Calculations on hexagonal InGaO<sub>3</sub> ([0001] axis strained uniaxially by +1.6%) with PBEsol (remark: doubtful) yield a 300 K lattice thermal conductivity (LTC) transverse to the c axis of 22.23 W/(m K).
With PBEsol, we obtain for wurtzite CdS (P6<sub>3</sub>mc) (remark: doubtful) a 300 K lattice thermal conductivity (LTC) transverse to the c axis of 14.33 W/(m K). Experiment gives it a thermal conductivity of 14 W/(m K) (greenockite, in the basal plane).